{"compound": "pseudomorphic Al film on Au(110)", "method": "r²SCAN+rVV10", "biaxial misfit strain (positive if stretched) (against its own fcc (110)) [%]": 2.8}
{"compound": "epitaxial Zn film lattice-matched in plane to single-layer WS2", "method": "r²SCAN+rVV10", "biaxial misfit strain (positive if stretched) (against its own hcp (0001)) [%]": 22.2, "biaxial misfit strain (positive if stretched) (against fcc (111) at the same volume per atom) [%]": 16.6}
{"compound": "pseudomorphic Ni on clean TiC(100)", "method": "r²SCAN+rVV10", "biaxial misfit strain (positive if stretched) (against its own fcc (100)) [%]": 24.7, "biaxial misfit strain (positive if stretched) (against bcc (100) at the same volume per atom) [%]": 11.1}
{"compound": "pseudomorphic Os film on Al(110)", "method": "r²SCAN+rVV10", "biaxial misfit strain (positive if stretched) (against fcc (110) at the same volume per atom) [%]": 4.5}
{"compound": "pseudomorphic Hf film on Ti(0001)", "method": "r²SCAN+rVV10", "biaxial misfit strain (positive if stretched) (against its own hcp (0001)) [%]": -8.1}
{"compound": "pseudomorphic Re film on Os(0001)", "method": "r²SCAN+rVV10", "biaxial misfit strain (positive if stretched) (against its own hcp (0001)) [%]": -0.8}
{"compound": "pseudomorphic Al on clean MgO(100)", "method": "r²SCAN+rVV10", "biaxial misfit strain (positive if stretched) (against its own fcc (100)) [%]": 5.2}
{"compound": "pseudomorphic Ni film on Au(100)", "method": "r²SCAN+rVV10", "biaxial misfit strain (positive if stretched) (against its own fcc (100)) [%]": 18.3, "biaxial misfit strain (positive if stretched) (against bcc (100) at the same volume per atom) [%]": 5.4}
{"compound": "pseudomorphic Al film on Ti(0001)", "method": "r²SCAN+rVV10", "biaxial misfit strain (positive if stretched) (against its own fcc (111)) [%]": 3.8}
{"compound": "pseudomorphic Mg film on W(100)", "method": "r²SCAN+rVV10", "biaxial misfit strain (positive if stretched) (against fcc (100) at the same volume per atom) [%]": -0.2}
{"compound": "pseudomorphic Nb film on Al(110)", "method": "r²SCAN+rVV10", "biaxial misfit strain (positive if stretched) (against fcc (110) at the same volume per atom) [%]": -3.9}
{"compound": "pseudomorphic V film on Cu(100)", "method": "r²SCAN+rVV10", "biaxial misfit strain (positive if stretched) (against its own bcc (100)) [%]": -15.4, "biaxial misfit strain (positive if stretched) (against fcc (100) at the same volume per atom) [%]": -5.0}
{"compound": "pseudomorphic Ti film on Ag(110)", "method": "r²SCAN+rVV10", "biaxial misfit strain (positive if stretched) (against fcc (110) at the same volume per atom) [%]": -0.4}
{"compound": "pseudomorphic Pt on TiN(111) with 1 ML O in place of the next N layer", "method": "r²SCAN+rVV10", "biaxial misfit strain (positive if stretched) (against its own fcc (111)) [%]": 7.6}
{"compound": "pseudomorphic Re on bare TaC(100)", "method": "r²SCAN+rVV10", "biaxial misfit strain (positive if stretched) (against bcc (100) at the same volume per atom) [%]": 2.3}
{"compound": "pseudomorphic Co on clean MgO(100)", "method": "r²SCAN+rVV10", "biaxial misfit strain (positive if stretched) (against bcc (100) at the same volume per atom) [%]": 7.4}
{"compound": "pseudomorphic Cu on clean W-terminated WC(0001)", "method": "r²SCAN+rVV10", "biaxial misfit strain (positive if stretched) (against its own fcc (111)) [%]": 15.5}
{"compound": "pseudomorphic Ru film on Mo(100)", "method": "r²SCAN+rVV10", "biaxial misfit strain (positive if stretched) (against bcc (100) at the same volume per atom) [%]": 5.1}
{"compound": "pseudomorphic V film on Ta(110)", "method": "r²SCAN+rVV10", "biaxial misfit strain (positive if stretched) (against its own bcc (110)) [%]": 10.7}
{"compound": "pseudomorphic Cu film on Au(110)", "method": "r²SCAN+rVV10", "biaxial misfit strain (positive if stretched) (against its own fcc (110)) [%]": 15.2}
{"compound": "pseudomorphic platinum on the bare (100) face of cubic-phase TaN", "method": "r²SCAN+rVV10", "biaxial misfit strain (positive if stretched) (against its own fcc (100)) [%]": 11.8, "biaxial misfit strain (positive if stretched) (against bcc (100) at the same volume per atom) [%]": -0.4}
{"compound": "pseudomorphic Ni on Cu(100)", "method": "r²SCAN+rVV10", "biaxial misfit strain (positive if stretched) (against its own fcc (100)) [%]": 2.7}
{"compound": "pseudomorphic Au film on Mo(100)", "method": "r²SCAN+rVV10", "biaxial misfit strain (positive if stretched) (against its own fcc (100)) [%]": 8.4, "biaxial misfit strain (positive if stretched) (against bcc (100) at the same volume per atom) [%]": -3.4}
{"compound": "pseudomorphic Os film on Rh(111)", "method": "r²SCAN+rVV10", "biaxial misfit strain (positive if stretched) (against its own hcp (0001)) [%]": -1.9}